{"compound": "tetragonal Bi₂ScO₄I", "space_group": "P4/mmm", "method": "HSE06", "theoretical band gap [eV]": 2.34}
{"compound": "triclinic C₁₃H₁₃N₃O₆", "space_group": "P1̄", "method": "HSE06", "theoretical band gap [eV]": 3.88}
{"compound": "monoclinic Mg₈Ni₂Pd", "space_group": "C2/m", "method": "r2SCAN", "theoretical band gap [eV]": 0.00}
{"compound": "tetragonal Sr₄CdF₁₀", "space_group": "I4/m", "method": "HSE06", "theoretical band gap [eV]": 7.53}
{"compound": "monoclinic RbNaTe₅", "space_group": "Cm", "method": "HSE06", "theoretical band gap [eV]": 0.47}
{"compound": "tetragonal La₂Rh₄GaSn₃", "space_group": "P4̄m2", "method": "r2SCAN", "theoretical band gap [eV]": 0.00}
{"compound": "monoclinic PbSn₃S₄", "space_group": "Pm", "method": "r2SCAN+rVV10", "theoretical band gap [eV]": 0.59}
{"compound": "monoclinic Li₂HgGeF₈", "space_group": "C2/m", "method": "HSE06", "theoretical band gap [eV]": 4.93}
{"compound": "hexagonal TiNb₃S₆", "space_group": "P6₃22", "method": "HSE06", "theoretical band gap [eV]": 0.25}
{"compound": "monoclinic Pb₂CoPuO₆", "space_group": "C2/m", "method": "HSE06", "theoretical band gap [eV]": 1.76}
{"compound": "Na2NpO2Br4", "space_group": "C2/m", "method": "HSE06", "theoretical band gap [eV]": 2.64}
{"compound": "orthorhombic LaAu₃", "space_group": "Pmmn", "method": "HSE06", "theoretical band gap [eV]": 0.00}
{"compound": "ThB12H12", "space_group": "Cc", "method": "r2SCAN", "theoretical band gap [eV]": 0.36}
{"compound": "orthorhombic La₄BiNSe₂", "space_group": "Cmcm", "method": "HSE06", "theoretical band gap [eV]": 0.00}
{"compound": "orthorhombic Bi₂ClF₅", "space_group": "Immm", "method": "r2SCAN", "theoretical band gap [eV]": 4.37}
{"compound": "trigonal WMoSe₃S", "space_group": "P3m1", "method": "r2SCAN+rVV10", "theoretical band gap [eV]": 0.36}